[rev-vdW-DF2] chalcopyrite CdSnAs2 in I-42d, Li substituting for Cd, 1 in 8 (remark: doubtful): substitution energy = -0.17 eV
[PET-OMat-S (machine-learned potential)] YSc4InN6 in Pm, No. 6, Zr replacing Sc (site 2 of 4), 1 in every 16 substituted: substitution energy = -0.21 eV
[MS0] Ta2NbCN2 in P3m1, Zr substituting for Nb, 1 in 4 (remark: doubtful: it includes the strain energy of another functional's geometry): substitution energy = 0.24 eV
[r²SCAN+SOC] Mg2YPt9 in P4/mmm, No. 123, Cu replacing Mg, 1 in every 4 substituted: substitution energy = 2.10 eV
[r²SCAN+rVV10] VNbCSn in P-3m1, No. 164, Mo replacing vanadium, 1 in every 8 substituted: substitution energy = 0.77 eV
[MACE-MPA-0 (machine-learned potential)] YLuO3 in Cm, No. 8, S replacing O (site 7 of 9), 1 in every 18 substituted: substitution energy = 4.70 eV
[SevenNet-l3i5 (machine-learned potential)] Mg5Ag2Zn in Pbam, Ni substituting for Zn, 1 in 4: substitution energy = -0.28 eV
[r²SCAN+rVV10] RhSi3As2 in P1, No. 1, Pt replacing Rh (site 2 of 2), 1 in every 6 substituted (remark: doubtful: it includes the strain energy of another functional's geometry): substitution energy = 0.30 eV
[r²SCAN+rVV10+SOC] Ti2NbAl5 in I4/mmm, No. 139, Zn replacing Al (next to 8 Al and 4 Nb), 1 in every 25 substituted: substitution energy = 0.12 eV
[BEEF-vdW] Mg2Au3Ag3 in Immm, No. 71, Hg replacing Au (14-fold site), 1 in every 12 substituted (remark: doubtful: it includes the strain energy of another functional's geometry): substitution energy = 0.83 eV
[HSE06] V2MoSi in P42/mmc, No. 131, Hf replacing vanadium, 1 in every 16 substituted (remark: doubtful: it includes the strain energy of another functional's geometry): substitution energy = 1.38 eV
[r2SCAN] NaBa3BiO6 in R-3c, No. 167, F replacing O, 1 in every 24 substituted: substitution energy = -1.45 eV
[HSE06] SrAg3Al2 in P6/mmm, No. 191, Mg replacing Ag, 1 in every 18 substituted: substitution energy = 0.14 eV
[PET-MAD-S 1.6 (machine-learned potential)] AlB2-type MgB2 in P6/mmm, P substituting for B, 1 in 48: substitution energy = -0.62 eV
[r²SCAN+D3(BJ)] 2H-MoSe2 in P63/mmc, No. 194, Zr replacing Mo, 1 in every 8 substituted: substitution energy = -0.73 eV
[LDA] Ga5Al2As7 in Imm2, No. 44, Zn replacing Ga (site 3 of 3), 1 in every 10 substituted (remark: doubtful: it includes the strain energy of another functional's geometry): substitution energy = 1.00 eV